Computed values

## polar orthorhombic ZrO2 (space group 29) with cation-site Cr at 12.5% and compensating O vacancies on 3.12% of the O sublattice, 0 GPa, Zr28Cr4O62 quasirandom supercell, single configuration, single domain, 1-axis on the long axis, 3-axis on the polarization vector as defined from cubic fluorite
r2SCAN+rVV10 results
remark: not checked against measurements
elastic stiffness coefficient c44 (Voigt notation): 73 GPa
elastic stiffness coefficient c55 (Voigt notation): 67 GPa
elastic stiffness coefficient c66 (Voigt notation): 95 GPa

## La–Ga co-doped polar o-phase Hf0.5Zr0.5O2 (Pca2_1) with La on 6.25% and Ga on 6.25% of cation sites, compensated by vacancies on 3.12% of O sites, 0 GPa, Hf14Zr14La2Ga2O62 quasirandom supercell, single configuration, single domain, 1-axis on the long axis, 3-axis on the polarization vector as defined from cubic fluorite
DFT (PBEsol) results
remark: not checked against measurements
elastic stiffness coefficient c44 (Voigt notation): 75 GPa
elastic stiffness coefficient c55 (Voigt notation): 68 GPa
elastic stiffness coefficient c66 (Voigt notation): 97 GPa

## polar orthorhombic Hf0.5Zr0.5O2 (space group 29) with cation-site Sc at 12.5% and compensating O vacancies on 3.12% of the O sublattice, one Hf14Zr14Sc4O62 quasi-random supercell as a single-domain (111) film, equibiaxial strain of 0%, Voigt axes set with 1 on the long axis and 3 on the polarization vector counted from the fluorite structure
r2SCAN+rVV10 results
remark: not checked against measurements
elastic stiffness coefficient c44 (Voigt notation): 66 GPa
elastic stiffness coefficient c55 (Voigt notation): 58 GPa
elastic stiffness coefficient c66 (Voigt notation): 89 GPa

## polar orthorhombic (Pca21) HfO2 with Y on 6.25% of the cation sites and compensating vacancies on 1.56% of the O sites, (111) film at -2% biaxial strain, one quasi-random Hf30Y2O63 cell, single domain, axis 1 the long one and 3 along the polarization as counted from fluorite
DFT (PBEsol) results
remark: not checked against measurements
elastic stiffness coefficient c44 (Voigt notation): 87 GPa
elastic stiffness coefficient c55 (Voigt notation): 87 GPa
elastic stiffness coefficient c66 (Voigt notation): 125 GPa